Simulation summary

B2GP-PLYP-D3(BJ)//ωB97X-D3(BJ) run on gas-phase dissociative ionization e⁻ + Sn(hmds) → Sn⁺ + hmds + 2 e⁻, hmds: bis(trimethylsilyl)amido (remark: not checked against measurements) finished: thermochemical onset at 0 K = 10.50 eV
B2GP-PLYP-D3(BJ)//ωB97X-D3(BJ) run on gas-phase dissociative ionization e⁻ + Ru(acac)(CO)2 → Ru(CO)2⁺ + acac + 2 e⁻, acac: acetylacetonato (remark: not checked against measurements) finished: thermochemical onset at 0 K = 12.15 eV
B2GP-PLYP-D3(BJ)//ωB97X-D3(BJ) run on gas-phase DEA reaction PdCl2 + e⁻ → PdCl⁻ + Cl (remark: not checked against measurements) finished: thermochemical onset at 0 K = -0.01 eV
PBE0-D3(BJ)//ωB97X-D3(BJ) run on ZnH + Br⁻ channel of DEA to gaseous ZnHBr (remark: not checked against measurements) finished: thermochemical onset at 0 K = 0.76 eV
PBE0-D3(BJ)//ωB97X-D3(BJ) run on the gas-phase ion-pair formation e⁻ + C2HF → CF⁺ + CH⁻ + e⁻, parent molecule: fluoroacetylene (remark: not checked against measurements) finished: thermochemical onset at 0 K = 15.64 eV
CCSD(T)//ωB97X-D3(BJ) run on gas-phase ion-pair formation e⁻ + SnMe2(NH2) → SnMe(NH2)⁺ + CH3⁻ + e⁻ (remark: not checked against measurements) finished: thermochemical onset at 0 K = 9.21 eV
ωB97M-V//ωB97X-D3(BJ) run on gas-phase dissociative ionization e⁻ + BMe2(NMe3) → BMe(NMe3) + CH3⁺ + 2 e⁻ (remark: not checked against measurements) finished: thermochemical onset at 0 K = 13.35 eV
CCSD(T)//ωB97X-D3(BJ) run on the gas-phase dissociative ionization e⁻ + SiCl3(NH3) → SiCl2(NH3)⁺ + Cl + 2 e⁻ (remark: not checked against measurements) finished: thermochemical onset at 0 K = 9.99 eV
PBE0-D3(BJ)//ωB97X-D3(BJ) run on gas-phase dissociative ionization e⁻ + SiH2(OiPr) → SiH(OiPr)⁺ + H + 2 e⁻ (remark: not checked against measurements) finished: thermochemical onset at 0 K = 10.42 eV
r2SCAN-D4//ωB97X-D3(BJ) run on gas-phase dissociative ionization e⁻ + Ta(NEt)Br3 → Ta(NEt)Br2⁺ + Br + 2 e⁻ (remark: not checked against measurements) finished: thermochemical onset at 0 K = 11.89 eV
B2GP-PLYP-D3(BJ)//ωB97X-D3(BJ) run on TiCl2Br + Cl⁻ channel of DEA to gaseous TiCl3Br (remark: not checked against measurements) finished: thermochemical onset at 0 K = 0.54 eV
ωB97M-V//ωB97X-D3(BJ) run on gas-phase dissociative electron attachment e⁻ + B(NMe3) → B⁻ + NMe3 (remark: not checked against measurements) finished: thermochemical onset at 0 K = 0.58 eV
ωB97M-V//ωB97X-D3(BJ) run on the gas-phase dissociative ionization e⁻ + SH(NMe2) → S(NMe2) + H⁺ + 2 e⁻ (remark: not checked against measurements) finished: thermochemical onset at 0 K = 16.37 eV
ωB97M-V//ωB97X-D3(BJ) run on gas-phase dissociative electron attachment e⁻ + Nb(vinyl)Cl4 → NbCl4 + C2H3⁻ (remark: not checked against measurements) finished: thermochemical onset at 0 K = 1.20 eV
r2SCAN-D4//ωB97X-D3(BJ) run on gas-phase dissociative electron attachment e⁻ + HfH(iPr)3 → HfH(iPr)2 + iPr⁻ (remark: not checked against measurements) finished: thermochemical onset at 0 K = 3.36 eV
PBE0-D3(BJ)//ωB97X-D3(BJ) run on the gas-phase dissociative ionization e⁻ + SiF2I → SiF2 + I⁺ + 2 e⁻ (remark: not checked against measurements) finished: thermochemical onset at 0 K = 11.75 eV